r²SCAN with HSE06 band edges run on ZrO2 with a Mo metal gate (remark: a learned potential made the glass; doubtful) finished: hole barrier = 3.844 eV
r²SCAN with HSE06 band edges run on largely disordered MgNb on amorphous ZrO2 with 7 O/nm² between them (remark: a learned potential made the glass; doubtful) finished: hole barrier = 4.413 eV